We ran r2SCAN ΔSCF on a Zn atom (neighbours O at 1.85, 1.85 and 2.06 Å; nearest metal Zn at 3.15 Å; 3.97 Å from the defect) at interstitial H (charge +1; as a hydroxyl; nearest metals Zn at 2.7 Å, Zn at 2.7 Å, Zn at 2.7 Å, Zn at 3.5 Å and In at 3.8 Å) in low-density a-InGaZnO4 model with ρ = 5.24 g·cm⁻³ (remark: not checked against measurements; a learned potential made the glass; without the cell's charged background, about 0.2 eV higher per unit of positive charge) and found that its ΔEB(Zn 2p) with respect to the pristine-film Zn average is 0.37 eV.